Calculations on a shorted capacitor of wurtzite Al0.67Sc0.33N (0001) between Mo(110) electrodes (8 cation planes thick, ordered alloy with zigzag chains of the rarer cation, bcc Mo strained to fit the film, abrupt single-domain model, with Nb in place of the metal of the electrode's first plane at its top interface, polarized toward the top interface) with LDA on r²SCAN+rVV10 geometries (remark: not checked against measurements) yield a shift in the top-interface electron SBH from the unmodified interface's of -0.07 eV. With RPBE on r²SCAN+rVV10 geometries, we obtain for the TiN/Al₀.₆₇Sc₀.₃₃N/TiN stack in short circuit ((0001)-oriented wurtzite film, Ti-terminated (111) electrodes) (8 cation monolayers, minority cation in zigzag chains, rock-salt TiN adapted to the film's in-plane lattice, sharp single-domain model, top contact with its interfacial metal plane replaced by Ta, polarization pointing from the top interface toward the bottom) (remark: not checked against measurements; the electrode is strained by up to 5.6%; an electrode reconstructed) a shift in the top-interface electron SBH from the unmodified interface's of -0.04 eV. Calculations on a wurtzite Al₀.₆₇Sc₀.₃₃N(0001) capacitor with short-circuited Pt(111) electrodes (8 cation planes, zigzag-chain alloy, strained fcc platinum electrodes, atomically sharp interfaces, single domain, Mo interlayer substituting the first metal plane of the top electrode, polarization pointing away from the top electrode) with LDA on r²SCAN+rVV10 geometries (remark: not checked against measurements; an electrode reconstructed) yield a shift in the top-interface electron SBH from the unmodified interface's of -0.97 eV.